H-terminated Si(111) with one H per top-layer Si atom, etch step (*Si)SiH2F + HCl(g) → *SiH + SiH2ClF(g) (HCl breaking the last Si-Si back bond), cell area 1.15 nm² | r2SCAN+rVV10 (remark: not checked against measurements) | pre-reaction adsorption energy, negative for a bound state -0.21 eV | reaction energy at infinite separation of both reactants and products -0.83 eV | ΔE_rxn (separated reactants → adsorbed products, before desorption) -1.00 eV | energy of the desorbed gaseous product relative to its adsorbed state 0.17 eV
α-cristobalite SiO2(101) with 4.9 single silanols per nm², reaction O-MoCl4* + NH3 → O-MoCl3(NH2)* + HCl (co-reactant's ligand exchange; following O-H* + MoCl5 → O-MoCl4* + HCl; the grafted Mo is bonded to one O of the surface), 1.63 nm² cell | r2SCAN+rVV10 (remark: not checked against measurements) | adsorption energy prior to reaction, negative for binding -1.52 eV | E_rxn (separated products vs. separated reactants) 0.35 eV | E(separated products, best site found) − E(separated reactants) 0.07 eV | ΔE_rxn from the separated reactants to the adsorbed products, prior to desorption -0.18 eV | energy needed to release the adsorbed product into the gas phase 0.53 eV
2×1-reconstructed clean Si(001), reaction H2O(g) → OH* + H* (dissociative adsorption; OH goes to the Si atom and H to the Ge atom) at the two atoms of one dimer (bare Si and bare Ge), surface supercell of 2.36 nm² | RPBE//r2SCAN+rVV10 (remark: not checked against measurements) | adsorption energy prior to reaction, negative for binding -0.43 eV | ΔE_rxn from the separated reactants to the product -1.58 eV